DFT results

At the r2SCAN+rVV10 level, the etch step H(g) → H (on the site's neighbour Si), with the surface's Si-Si parted (the first reaction of H• near the Si-Si back bond of (*Si)2(*SiH)SiH; biaxially strained by -2%) on dimerized Si(100)-(2×1) with one terminal Si-H bond per dimer atom (1.14 nm² cell) shows a length of the new Si-H bond in the product of 1.52 Å.
At the r2SCAN+rVV10 level, the etch step (*Si)Ge(OH)3 + H2O(g) + H2O(g) → *SiH + Ge(OH)4(g) + H2O(g) (H2O breaking the last Ge-Si back bond, with a second H2O as the proton's relay; once the site has reacted with 2 H2O) on hydrogen-passivated Si0.5Ge0.5(100)-2×1 surface with a single H bonded to every dimer atom (at the Ge that starts bonded to O at 1.78, O at 1.79, O at 1.80 and Si at 2.40 Å, whose 2.40 Å bond breaks, 1.22 nm² cell) (remark: may include the relief of strain in an etched pit; one random arrangement of the alloy) shows a length of the new Si-H bond in the product of 1.49 Å.